Simulation summary

With r²SCAN, we obtain for the (111) surface of RuIn3 (P42/mnm) (ending in 2 In over Ru and, on the other side, ending in In over 2 In) a mean specific surface energy of 1.07 J/m2 and a tensile surface stress averaged over both faces and all in-plane directions of 1.4 N/m.